Calculated properties

Formula  Space group  Theory  Remark  Energy given off on taking up F2 [eV per molecule]
Mn4NiPt3  I4/mmm, tetragonal  DFT-r2SCAN  the crystal is unstable  8.36